Task: estimate the r2SCAN with HSE06 band edges result for oxygen-site nitrogen (NO) in BaAl(BO₃)F₂ (BABF) (P6̄2c).
Answer: spectral width of the emission at T = 300 K (e⁻ capture, initial q = 0) 0.89 eV

Q: What does r2SCAN with HSE06 band edges give for sulfur-site bromine (BrS) in NbKS₂ (P6₃/mmc)?
A: The 300 K emission peak width (FWHM) for capture of a VBM hole by the 0 charge state is 0.26 eV.

Q: What does r2SCAN with HSE06 band edges give for iron in an interstitial position (Feᵢ) in tetragonal lead titanate (P4mm) (remark: further charges may be stable)?
A: The spectral width of the emission at T = 300 K (e⁻ capture, initial q = +3) is 0.52 eV.

Task: estimate the r2SCAN with HSE06 band edges result for tin-site indium (InSn) in Sn₂TiO₄ (P4₂/mbc).
Answer: spectral width of the emission at T = 300 K (e⁻ capture, initial q = 0) 0.47 eV

Q: What does r2SCAN+rVV10 with HSE06 band edges give for a tellurium antisite on the silicon site (TeSi) in Cu₂SiTe₃ (Cc) (remark: further charges may be stable)?
A: The 300 K emission peak width (FWHM) for capture of a VBM hole by the -1 charge state is 0.18 eV.

Q: What does r2SCAN+rVV10 with HSE06 band edges give for the zinc vacancy (VZn) in Zn₂HgMgSe₄ (I4̄2m) (remark: further charges may be stable)?
A: The spectral width of the emission at T = 300 K (e⁻ capture, initial q = -1) is 0.37 eV.

Q: What does r2SCAN with HSE06 band edges give for zirconium-site niobium (NbZr) in ferroelectric orthorhombic zirconia?
A: The 300 K emission peak width (FWHM) for capture of a VBM hole by the 0 charge state is 0.64 eV.

Task: estimate the DD-RSH-CAM result for gallium-site cadmium (CdGa) in β-gallium oxide (C2/m) (crystallographic site 4i, (x, y, z) = (0.34, 0, 0.19)).
Answer: spectral width of the emission at T = 300 K (e⁻ capture, initial q = 0) 0.72 eV

Q: What does r2SCAN with HSE06 band edges give for aluminum-site zirconium (ZrAl) in alpha-alumina?
A: The 300 K emission peak width (FWHM) for capture of a VBM hole by the 0 charge state is 0.80 eV.

Q: What does r2SCAN+rVV10 with HSE06 band edges give for tin-site antimony (SbSn) in SnAg₂SeS₂ (Cmc2₁)?
A: The 300 K emission peak width (FWHM) for capture of a VBM hole by the 0 charge state is 0.23 eV.

Task: estimate the r2SCAN with HSE06 band edges result for interstitial oxygen (Oᵢ) in LiNbO3-type magnesium metastannate.
Answer: spectral width of the emission at T = 300 K (e⁻ capture, initial q = +1) 0.80 eV

Task: estimate the r2SCAN with HSE06 band edges result for Li on Cd's site in CdBeS2 (Pna21) (remark: further charges may be stable).
Answer: spectral width of the emission at T = 300 K (e⁻ capture, initial q = 0) 0.42 eV